crystal & space group & method & result \\
\hline
RhRb4GeCl12 & P4/mmm & r2SCAN+rVV10 & shear modulus 9.9 GPa; elastic modulus (E) 25.2 GPa; Poisson's coefficient ν 0.28; volumetric mass density 3.32 g/cm3; bulk modulus −V(∂P/∂V) 18.7 GPa; A^U 0.82 \\
SnHfAs2 & P-6m2 & HSE06 & calculated bandgap 0.00 eV \\
Ca2LaPaBi4 & P2/m & r2SCAN+rVV10 & hole eff. mass (7° from [101]) 0.22 m0; hole mass along the b-axis 0.97 m0; hole eff. mass (8° from [10−1]) 4.9 m0 \\
Ti4Fe2O & Fd-3m & r2SCAN & unscreened Drude ħω_p 1.46 eV; lowest bulk plasmon energy 14.95 eV; solar absorptance of an opaque sample 43 %; luminous transmittance of a 10 nm thick film 21 %; average imaginary part of the interband relative permittivity (800–2500 nm) 44 \\
C15H15FN4O4 & P-1 & r2SCAN+rVV10 & electron occupation of the 2p subshell per nitrogen atom 3.3; N 2p-band center vs. VBM (occupied states) -5.32 eV; electron occupation of the 2p subshell per fluorine atom 5.3; F 2p-band center vs. VBM (occupied states) -5.92 eV \\
Nb2O2(Se2O5)(SeO3)2 & Pc & r2SCAN & average Bader charge of Nb 2.92 e; average Bader charge of Se 2.17 e; average Bader charge of O -1.12 e \\
MnLi3AsO6 & C2 & r2SCAN+U shifted to the HSE06 gap & E_onset (direct absorption, α = 1/μm) 4.45 eV; calculated onset–gap separation (E_onset − E_gap) 0.07 eV; E_onset (direct absorption, α = 10/μm) 4.50 eV; α_direct at λ = 589 nm 0.00 per μm; photovoltaic efficiency limit of a 0.5 μm film from direct optical transitions 0.0 % \\
CrVGeC & P-3m1 & r2SCAN & highest spin moment in any atom-centred sphere 2.01 μB \\